Computed values

PBEsol on HSE06 geometries predicts that B on Si's site next to S on C's site in 4H-SiC (space group P63mc) (4H polytype, charge 0, spin 1/2, on the hexagonal site of C and the hexagonal site of Si, about Cs symmetry, nucleus: Si with 3 C at 1.83 to 1.84 Å and 1 S at 2.23 Å, with the most spin) (remark: the cell is far too small for this state; sensitive to the k-mesh; the isotropic part lacks core polarization) has an isotropic ²⁹Si hyperfine coupling a of -21.0 MHz and an axial ²⁹Si hyperfine coupling b (A∥ = a + 2b) of -11.9 MHz. r2SCAN on HSE06 geometries gives a substitutional Au dopant complexed with a Li interstitial defect (Au_{Si}–Li_{i}) in Si-I (charge +1, spin 3/2, about C3v symmetry, nucleus: Si with 3 Si at 2.35 to 2.38 Å, 1 Au at 2.47 Å and 1 Li at 2.77 Å, 2.47 Å from the atom with the most spin, mean of 3 alike) (remark: the ground state is unsure; the isotropic part lacks core polarization) an isotropic ²⁹Si hyperfine coupling a of -31.4 MHz and an axial ²⁹Si hyperfine coupling b (A∥ = a + 2b) of -9.58 MHz.